Computed values

ZrCu6Al in P4/mmm; GGA-PBEsol; average volume per atom: 13 Å³/atom
Sr4CuAu in P4/mmm; HISS; calculated band gap Eg: 0.0 eV
Bi2Sb2S2Te3Se in Cm; r²SCAN+D3(BJ); density: 6.577 g/cm³; mean nearest-neighbor separation: 2.848 angstrom; unit-cell parameter a: 20.25 angstrom; unit-cell edge length b: 4.150 angstrom; c: 7.203 angstrom; angle between the a and c axes of the conventional cell: 97.91 °
HfZrGe2O8 in I-4; GGA-PBEsol; GH: 93.65 GPa; modulus of elasticity (Hill average): 247.0 GPa; C11: 415.2 GPa; C12: 175.7 GPa; C13: 138.6 GPa
Hf3TaN in Pm-3m; GGA-PBEsol (remark: without LO-TO splitting); highest optical phonon frequency at Γ: 545 cm-1
InGaPSb in Pmm2, +3% uniaxial strain along [100]; r²SCAN (remark: without LO-TO splitting); highest optical phonon frequency at Γ: 310 cm-1
Ca2AuPd in Fm-3m; GGA-PBEsol; calculated band gap Eg: 0.0 eV
Cs3P in P6/mmm; PET-OMat-S (machine-learned potential); heat of formation: -0.1 eV atom⁻¹
TiBiS2 in P-6m2; GGA-PBEsol; net magnetization: 0.0 μB/atom
AsCrF6 in R-3; HSE (remark: without LO-TO splitting); highest optical phonon frequency at Γ: 611 cm-1
K4HgSb2 in R-3m; DD-r²SCANH; calculated min. direct gap: 1.980 eV
In2Au3P5 in R3m; GGA-PBEsol; density: 7.218 g/cm³; mean nearest-neighbor separation: 2.415 angstrom; unit-cell parameter a: 4.001 angstrom; c: 48.57 angstrom; ⟨d⟩ from the P site to its 4 NNs: 2.447 angstrom